Simulation summary

According to r2SCAN+U, FeCrO₃ (space group R3̄) has a strain at the best match to Ni(111) that keeps its symmetry of 2.2 %, a smallest cell that fits Ni(111) within 2% of 68 Å², a strain at the best simple match to Ni(111) that keeps its symmetry of 2.2 % and a strain at the best simple match to Ni(111) of 2.2 %. At the r2SCAN+U level, cubic ferric fluoride (space group Pm3̄m) shows a strain at the best match to Ni(111) that keeps its symmetry of 9.8 %, a smallest cell that fits Ni(111) within 2% of 100 Å² and a strain at the best simple match to Ni(111) of 9.8 %.